DFT results

r²SCAN on r²SCAN+rVV10 geometries run on clean (111) surface of iridium, surface Ir atom (bonded to 9 Ir, and to Cl and Ta of the adsorbate; 0.1 Å above the adsorbate-free surface's top heavy atom; one of 2 alike) beside intact adsorbed TaCl5, 0.98 nm⁻² coverage finished: ground-state partial charge on Ir from Bader analysis = -0.03 e, net Bader charge of the core-ionized iridium atom, core-hole charge included = -0.17 e